| Crystal | Space group | Case | Method | RMS displacement of Sn along one axis at 298 K (r2SCAN) [Å] |
|---|---|---|---|---|
| RhIrCuSn | F-43m | element: Sn | r2SCAN, harmonic | 0.068 |
| TiCuSn | P63mc | element: Sn | r2SCAN, harmonic | 0.08 |